RuNiGe4 in R-3m, No. 166, (11-20) facet, thickness t = 4.1 Å | DFT (PBE) (remark: doubtful: it includes the strain energy of another functional's geometry) | γ_surf: 0.84 J m⁻²
Si3GeC4 in P-43m, No. 215 | DFT-LDA | mixing energy relative to SiC and GeC in the F-43m structure: 5.430 meV per atom
TaTi3Se8 in P-3m1, No. 164, neutral point defect Va_Ti (site 2 of 2), 36-site supercell, all Δμ = 0 relative to the elemental phases | optB88-vdW (remark: doubtful: it includes the strain energy of another functional's geometry) | energy of formation: 5.55 eV
HgZnSeTe in R3m, No. 160, point defect Ga_Zn, 1 out of 7 | DFT (PBE) (remark: doubtful: the moment doesn't fit the electron count, so bands are partly filled on this k-mesh) | total spin magnetic moment of the cell: 0.774 μ_B | highest spin moment of any atom: 0.149 μ_B